First-principles data

With r2SCAN meta-GGA, we obtain for Ag diffusion in bulk Ir (remark: this method missed its lab check) a total activation energy for diffusion of 4.04 eV.